- Na2RbGd3S6 (space group C2/m): r²SCAN net spin moment 1.75 μB per atom
- MoRu2IrAl2 (space group I4mm): HSE06 (remark: doubtful) excess enthalpy over a mechanical mixture of P4/mmm MoIr3Al2 and P4/mmm MoRu3Al2 -17.11 meV atom⁻¹
- CuAuCs4As2 (space group C2/m), +1.5% uniaxial strain along [100], other dimensions held: r²SCAN (remark: without LO-TO splitting) highest-frequency Γ mode without LO–TO splitting 260 cm-1
- CuSbTe (space group C2/c), on the lattice of AuSbTe: GGA-PBEsol calculated lowest direct bandgap 0.356 eV
- HPbSeCl (space group C2/m), +3% biaxial strain in the (001) plane, other dimensions held: DD-r2SCANH+SOC calculated band gap Eg 2.79 eV
- ordered AlAs0.5Sb0.5 (space group P-4m2): GAM volume 27.3 Å3/atom
- HfSeTe (space group P3m1), at 6 GPa: HSE06+D3(BJ) calculated band gap Eg 0.00 eV
- In3Hg2Ag3Te8 (space group P-4): SevenNet-l3i5 (machine-learned potential) volume 35.7 Å3/atom
- galena (PbS) (space group Fm-3m), +4.5% shear strain between [110] and [001]: rev-vdW-DF2 lowest optical-branch frequency at the BZ center (negative for an imaginary mode) 22.23 cm-1
- Al2TeSe4 (space group I4/m), -3% uniaxial strain along [110], other dimensions held: GGA-PBEsol εs 17.4
- L12 Ni3Si: GFN1-xTB (tight binding) (remark: without LO-TO splitting) highest-frequency Γ mode without LO–TO splitting 161 cm-1
- ordered In2Se2.5S0.5 (space group Pm): GGA-PBEsol (remark: without LO-TO splitting) highest-frequency Γ mode without LO–TO splitting 331 cm-1